First-principles data

| Compound | Symmetry | Case | Method | Remark | Surface formation energy [J/m²] |
|---|---|---|---|---|---|
| HfSi4C5 | I-4 | (100) surface, 14.1 Å film | r2SCAN | - | 3.80 |
| HgSe | No. 154 | (10-10) slab, film thickness 4.9 Å | PBEsol | doubtful: it includes the strain energy of another functional's geometry | 0.47 |
| β-RuP4 | No. 2 | (010) slab, film thickness 13.2 Å | PET-MAD-S 1.6 (machine-learned potential) | - | 1.59 |
| NbW2Si6 | No. 12 | (001) slab, film thickness 18.1 Å | LDA | doubtful: it includes the strain energy of another functional's geometry | 3.00 |
| NiAgIn | No. 156 | (11-20) slab, film thickness 8.9 Å | LDA | doubtful: it includes the strain energy of another functional's geometry | 1.33 |
| Zn3S2Se | No. 9 | (010) slab, film thickness 17.2 Å | PET-OMat-S (machine-learned potential) | - | 0.35 |
| ordered Zr0.5Ti0.5Si | No. 31 | (010) slab, film thickness 13.5 Å | r2SCAN | - | 2.54 |
| PtCuAl4 | No. 97 | (100) slab, film thickness 6.1 Å | MS2 | doubtful: it includes the strain energy of another functional's geometry | 1.61 |
| zincblende BP | No. 216 | (110) slab, film thickness 11.3 Å | vdW-DF-C09 | doubtful: it includes the strain energy of another functional's geometry | 2.41 |
| ordered SnS0.2Se0.8 | No. 166 | (11-20) slab, film thickness 6.3 Å | PET-OMAD-S (machine-learned potential) | - | 0.55 |
| Ba2Mg | No. 140 | (101) slab, film thickness 8.4 Å | MACE-MPA-0 (machine-learned potential) | - | 0.26 |
| AgCuNiSn | No. 31 | (100) slab, film thickness 6.5 Å | SevenNet-l3i5 (machine-learned potential) | - | 0.97 |